First-principles data

Crystal	Symmetry	System	Method	Remark	Result
Cd₈Se₅Te₃	Pm	neutral Te on the Se site (Te_Se) (site 2 of 5), calculated in a cell of 32 atoms	r2SCAN	-	mean outward shift of the defect site's first shell of neighbours 0.128 Å; largest shift of a host atom 0.166 Å
Ga2Al2P3As	P1	neutral As-on-P antisite (site 5 of 6), 32-atom cell	r2SCAN	-	mean outward shift of the defect site's first shell of neighbours 0.060 Å; largest shift of a host atom 0.067 Å
MnFeSi	P3m1	neutral Fe vacancy (next to 2 Mn and 6 Si), 36-atom cell	r2SCAN	not the ground state; doubtful	mean outward shift of the defect site's first shell of neighbours -0.090 Å; largest shift of a host atom 0.180 Å
Mo₆PtAg intermetallic	Pm-3	neutral Ag on the Pt site (Ag_Pt), calculated in a cell of 32 atoms	r2SCAN	-	mean outward shift of the defect site's first shell of neighbours 0.012 Å; largest shift of a host atom 0.014 Å
CaPb2SnTe4	P2/m	neutral Sn-on-Te antisite (next to 1 Ca, 3 Pb and 2 Sn), 32-atom cell	r2SCAN	-	mean outward shift of the defect site's first shell of neighbours -0.099 Å; largest shift of a host atom 0.227 Å
W₃Ti₂C₂N₃	P3m1	neutral N vacancy (V_N) (site 3 of 3), calculated in a cell of 40 atoms	PBEsol	-	mean outward shift of the defect site's first shell of neighbours 0.033 Å; largest shift of a host atom 0.093 Å
TiV4Mo3	P4/mmm	neutral Ti-on-V antisite, 32-atom cell	r2SCAN	doubtful: the result may have an error that comes from the set-up or the analysis	mean outward shift of the defect site's first shell of neighbours 0.021 Å
NbZrCAs	P-3m1	neutral As vacancy (V_As), calculated in a cell of 32 atoms	r2SCAN	-	mean outward shift of the defect site's first shell of neighbours 0.026 Å; largest shift of a host atom 0.070 Å
YPd4Zn8	C2/m	neutral Y-on-Pd antisite, 26-atom cell	r2SCAN	-	mean outward shift of the defect site's first shell of neighbours 0.200 Å; largest shift of a host atom 0.484 Å
Ba₃Ag₈Ga₃ intermetallic	P-1	neutral Ba vacancy (V_Ba) (18-fold site), calculated in a cell of 28 atoms	r2SCAN	-	mean outward shift of the defect site's first shell of neighbours -0.096 Å; largest shift of a host atom 0.612 Å
La2Rh4AuAs3	P-4m2	neutral Rh vacancy (site 2 of 3), 30-atom cell	r2SCAN	-	mean outward shift of the defect site's first shell of neighbours -0.097 Å; largest shift of a host atom 0.293 Å
Zr₅In₃ intermetallic	P6₃/mcm	neutral In vacancy (V_In), calculated in a cell of 32 atoms	r2SCAN	-	mean outward shift of the defect site's first shell of neighbours -0.041 Å; largest shift of a host atom 0.169 Å
Ga₇P₃As₄	Imm2	neutral As vacancy (V_As) (site 2 of 4), calculated in a cell of 28 atoms	r2SCAN	-	mean outward shift of the defect site's first shell of neighbours -0.187 Å; largest shift of a host atom 0.904 Å
Ni₂ScAsO₆	R3	neutral Ni vacancy (V_Ni) (site 1 of 2), calculated in a cell of 40 atoms	PBEsol	-	mean outward shift of the defect site's first shell of neighbours 0.101 Å; largest shift of a host atom 0.228 Å
SrMg₆Au₄ intermetallic	P-6m2	neutral Mg on the Au site (Mg_Au) (9-fold site), calculated in a cell of 33 atoms	r2SCAN	-	mean outward shift of the defect site's first shell of neighbours 0.125 Å; largest shift of a host atom 0.135 Å
CdS (cadmium sulfide)	P6₃mc	neutral S vacancy (V_S) (site 1 of 2), calculated in a cell of 32 atoms	r2SCAN	-	mean outward shift of the defect site's first shell of neighbours -0.324 Å; largest shift of a host atom 0.691 Å
SiGe	P-6m2	neutral Ge vacancy (V_Ge) (site 2 of 3), calculated in a cell of 36 atoms	r2SCAN	-	mean outward shift of the defect site's first shell of neighbours -0.278 Å; largest shift of a host atom 0.333 Å
Nb4B2SnP	P-6m2	neutral P vacancy, 32-atom cell	r2SCAN	-	mean outward shift of the defect site's first shell of neighbours 0.024 Å; largest shift of a host atom 0.041 Å
zirconium lead telluride Zr₅Pb₃Te	P6₃/mcm	neutral Pb vacancy (V_Pb), calculated in a cell of 36 atoms	r2SCAN	-	mean outward shift of the defect site's first shell of neighbours -0.034 Å; largest shift of a host atom 0.263 Å
strontium antimonide Sr₄Sb₃	I-43d	neutral Sb vacancy (V_Sb), calculated in a cell of 28 atoms	r2SCAN	-	mean outward shift of the defect site's first shell of neighbours 0.225 Å; largest shift of a host atom 0.290 Å
strontium cobalt ruthenium germanide SrCoRuGe₂	I-4m2	neutral Co vacancy (V_Co), calculated in a cell of 25 atoms	r2SCAN	-	mean outward shift of the defect site's first shell of neighbours 0.040 Å; largest shift of a host atom 0.086 Å
Pt₂CuAl intermetallic	Pmmm	neutral Cu vacancy (V_Cu), calculated in a cell of 32 atoms	r2SCAN	-	mean outward shift of the defect site's first shell of neighbours -0.027 Å; largest shift of a host atom 0.043 Å
tantalum platinum selenide TaPt₃Se₈	P-3m1	neutral Se vacancy (V_Se) (site 2 of 4), calculated in a cell of 36 atoms	r²SCAN+D3(BJ)	-	mean outward shift of the defect site's first shell of neighbours -0.011 Å; largest shift of a host atom 0.127 Å
Ca2Au4Ga3Sn	P-4m2	neutral Au vacancy (site 2 of 3), 30-atom cell	r2SCAN	-	mean outward shift of the defect site's first shell of neighbours -0.184 Å; largest shift of a host atom 0.202 Å
YLaSbTe	R3m	neutral Y vacancy (V_Y), calculated in a cell of 28 atoms	r2SCAN	-	mean outward shift of the defect site's first shell of neighbours 0.032 Å; largest shift of a host atom 0.053 Å
Pb₄S₂SeTe	R-3m	neutral S on the Se site (S_Se), calculated in a cell of 32 atoms	r2SCAN	-	mean outward shift of the defect site's first shell of neighbours -0.050 Å; largest shift of a host atom 0.051 Å
HfCrRuAl intermetallic	F-43m	neutral Hf on the Ru site (Hf_Ru), calculated in a cell of 32 atoms	r2SCAN	doubtful	mean outward shift of the defect site's first shell of neighbours 0.106 Å; largest shift of a host atom 0.117 Å
WMo2Al	P42/mmc	neutral Mo vacancy, 32-atom cell	r2SCAN	-	mean outward shift of the defect site's first shell of neighbours -0.006 Å; largest shift of a host atom 0.105 Å
calcium hafnium tantalum nitride Ca₂HfTaN₄	P2/m	neutral Ca vacancy (V_Ca) (site 2 of 2), calculated in a cell of 32 atoms	r2SCAN	-	mean outward shift of the defect site's first shell of neighbours 0.065 Å; largest shift of a host atom 0.097 Å
Pd12CuSn3	P4/mmm	neutral Pd vacancy (site 3 of 5), 32-atom cell	r2SCAN	-	mean outward shift of the defect site's first shell of neighbours -0.043 Å; largest shift of a host atom 0.073 Å
Nb4InSiC2	P-6m2	neutral Si vacancy, 32-atom cell	r2SCAN	-	mean outward shift of the defect site's first shell of neighbours 0.005 Å; largest shift of a host atom 0.102 Å
B2 GaRh	Pm-3m	neutral Rh on the Ga site (Rh_Ga), calculated in a cell of 32 atoms	r2SCAN	-	mean outward shift of the defect site's first shell of neighbours 0.082 Å; largest shift of a host atom 0.094 Å